According to HSE06 on r²SCAN geometries, an O atom (bonded to 1 In and 3 Zn; 3.85 Å from the defect) at an O vacancy holding one H (charge -1; as H on metal; the missing O was bonded to 1 Ga and 2 Zn; nearest metals Zn at 1.8 Å, Zn at 2.5 Å, Ga at 2.7 Å, Zn at 3.4 Å and Ga at 3.8 Å) in low-density a-InGaZnO₄ model with ρ = 5.53 g·cm⁻³ (remark: such values missed their lab check; a learned potential made the glass; metals trap two of the electrons, and in HSE06 such forms are almost never as stable as charge +1) has a nuclear quadrupole coupling constant C_Q of ¹⁷O of 2.33 MHz.